Calculated properties

| Crystal | Space group | Functional | Remark | Result |
|---|---|---|---|---|
| Pt | Fm-3m | SCAN | - | DOS within ~0.2 eV of EF 1.620 states/eV per atom; ⟨vF⟩ 4.676 10⁵ m/s |
| tetragonal iron(III) niobate | I-4m2 | DFT-PBE | not the ground state | E_form -2.02 eV atom⁻¹ |